With MACE-MPA-0 (machine-learned potential), we obtain for cubic Fe$_{2}$HgCd (#225) (remark: not the ground state) an average volume per atom of 16.5 Å³ per atom.
With r2SCAN+D3(BJ), we obtain for hexagonal WMoS$_{4}$ (#187) a formation energy of -1.02 eV/atom.
Calculations on FeCoPd (P3m1) (+2% uniaxial strain along [0001], other dimensions held) with AM05 yield a net spin moment of 1.57 μB/atom.
With PBE+D3, we obtain for monoclinic BaSrBi$_{4}$O$_{12}$ (#10) an average volume per atom of 17.6 Å³ per atom.
With DFT (LDA), we obtain for monoclinic InGa$_{3}$Al$_{2}$N$_{6}$ (#8) (biaxially strained by -3% in the (001) plane) an average electron effective mass of 0.23 m₀.
Calculations on rhombohedral In$_{2}$PAs (#166) with DFT-PBEsol yield a direction-averaged resistivity scaling figure of merit (ρ$_{0λ}$) of 9.733 10⁻¹⁶ Ω m², an in-plane ρλ product of 9.863 10⁻¹⁶ Ω m², a product of resistivity and electron mean free path along the c direction of 9.485 10⁻¹⁶ Ω m², a Poisson's ratio (Hill) of 0.318, a longitudinal wave velocity of the polycrystalline aggregate of 4.309 km s⁻¹ and a speed of sound (shear waves, polycrystal) of 2.227 km s⁻¹.
Calculations on B2 RuTi (#221) with DFT (LDA) yield a mean density of states in a window of roughly ±0.2 eV centred on E$_{F}$ of 0.277 states/eV per atom, an average v$_{F}$ of 6.853 10⁵ m/s, a Voigt–Reuss–Hill shear modulus of 118.9 GPa, an E$_{Hill}$ of 307.7 GPa, a C$_{11}$ of 470.6 GPa and a C$_{12}$ of 137.7 GPa.
Calculations on Zn5S3Se2 (R3m) with MACE-MPA-0 (machine-learned potential) yield an average volume per atom of 21.6 Å³ per atom.